At the r2SCAN0 level, CaTaO2N (space group Pmc21) (on the r2SCAN structure) shows a calculated least direct gap of 3.67 eV. As measured, CaTaO2N (perovskite, Pnma) has a band gap of 2.4 eV.